Simulation summary

Ba3Au2Al9 [Immm]; DFT (r2SCAN); L* value: 81; CIE a*: -2; CIELAB yellow-blue coordinate b*: -2; colour coordinate C* (CIELAB): 3
HfRh<sub>2</sub>Y [P4/mmm, tetragonal]; DFT (r2SCAN); L* value: 70; CIE a*: 8; CIELAB yellow-blue coordinate b*: 8; colour coordinate C* (CIELAB): 11
IrMg<sub>2</sub>Si<sub>2</sub> [C2/m, monoclinic]; DFT (r2SCAN); L* value: 74; CIE a*: 0.00; CIELAB yellow-blue coordinate b*: 0.00; colour coordinate C* (CIELAB): 0.00
BiMg<sub>7</sub> [Fm-3m, cubic]; DFT (r2SCAN); L* value: 92; CIE a*: -2; CIELAB yellow-blue coordinate b*: -2; colour coordinate C* (CIELAB): 3
Er₂CoSi₂ [C2/m]; DFT (r2SCAN); L* value: 72; CIE a*: 0.00; CIELAB yellow-blue coordinate b*: 2; colour coordinate C* (CIELAB): 2
Ga<sub>3</sub>La<sub>2</sub>Pt<sub>4</sub>Sb [P-4m2, tetragonal]; DFT (r2SCAN); L* value: 78; CIE a*: -4; CIELAB yellow-blue coordinate b*: 10; colour coordinate C* (CIELAB): 11
Cu<sub>2</sub>ScZn<sub>2</sub> [I4/mmm, tetragonal]; DFT (r2SCAN); L* value: 81; CIE a*: 8; CIELAB yellow-blue coordinate b*: 11; colour coordinate C* (CIELAB): 14
AuBa<sub>2</sub>Bi<sub>2</sub>Pd [P-6m2, hexagonal]; r2SCAN+rVV10; L* value: 73; CIE a*: 0.00; CIELAB yellow-blue coordinate b*: 7; colour coordinate C* (CIELAB): 7
As<sub>5</sub>Zr<sub>2</sub> [Cmcm, orthorhombic]; r2SCAN+rVV10; L* value: 78; CIE a*: 0.00; CIELAB yellow-blue coordinate b*: 2; colour coordinate C* (CIELAB): 2
Y6Cu2Ag [Immm]; DFT (r2SCAN); L* value: 79; CIE a*: 0.00; CIELAB yellow-blue coordinate b*: 2; colour coordinate C* (CIELAB): 2
IrRh<sub>6</sub>Zn [C2/m, monoclinic]; DFT (r2SCAN); L* value: 91; CIE a*: 1; CIELAB yellow-blue coordinate b*: 3; colour coordinate C* (CIELAB): 3
Cu<sub>4</sub>Ge<sub>3</sub>Sr<sub>2</sub>Zn [P-4m2, tetragonal]; DFT (r2SCAN); L* value: 81; CIE a*: -1; CIELAB yellow-blue coordinate b*: 12; colour coordinate C* (CIELAB): 12
Y3Mg8 [R-3m]; DFT (r2SCAN); L* value: 81; CIE a*: 0.00; CIELAB yellow-blue coordinate b*: 2; colour coordinate C* (CIELAB): 2
Tb₂Ni₂Sn [Immm]; DFT (r2SCAN); L* value: 78; CIE a*: 0.00; CIELAB yellow-blue coordinate b*: 4; colour coordinate C* (CIELAB): 4
La3Sn4Bi [I4/mcm]; DFT (r2SCAN); L* value: 78; CIE a*: 0.00; CIELAB yellow-blue coordinate b*: -1; colour coordinate C* (CIELAB): 1
Fe3Si [Pm-3m]; DFT (r2SCAN); L* value: 84; CIE a*: -3; CIELAB yellow-blue coordinate b*: 10; colour coordinate C* (CIELAB): 11
AuSrZn<sub>3</sub> [I4mm, tetragonal]; DFT (r2SCAN); L* value: 89; CIE a*: 0.00; CIELAB yellow-blue coordinate b*: 4; colour coordinate C* (CIELAB): 4
Ca8Au2In [C2/m]; DFT (r2SCAN); L* value: 83; CIE a*: -1; CIELAB yellow-blue coordinate b*: 3; colour coordinate C* (CIELAB): 3
In<sub>3</sub>Pd<sub>4</sub>Sc<sub>2</sub> [P-3m1, trigonal]; DFT (r2SCAN); L* value: 71; CIE a*: 6; CIELAB yellow-blue coordinate b*: 3; colour coordinate C* (CIELAB): 6
CoFe<sub>4</sub>RhSi<sub>2</sub> [P-4m2, tetragonal]; DFT (r2SCAN); L* value: 81; CIE a*: 0.00; CIELAB yellow-blue coordinate b*: 4; colour coordinate C* (CIELAB): 4
Zn₂Ba₂GeSi [P6̄m2]; DFT (r2SCAN); L* value: 67; CIE a*: 5; CIELAB yellow-blue coordinate b*: 3; colour coordinate C* (CIELAB): 6
V6CoPt [Pm-3]; DFT (r2SCAN); L* value: 86; CIE a*: 1; CIELAB yellow-blue coordinate b*: 5; colour coordinate C* (CIELAB): 6
La<sub>4</sub>PtTe<sub>3</sub> [Cmmm, orthorhombic]; r2SCAN+rVV10; L* value: 52; CIE a*: 5; CIELAB yellow-blue coordinate b*: -14; colour coordinate C* (CIELAB): 15
NiZn [C2/m, monoclinic]; DFT (r2SCAN); L* value: 76; CIE a*: 2; CIELAB yellow-blue coordinate b*: 5; colour coordinate C* (CIELAB): 6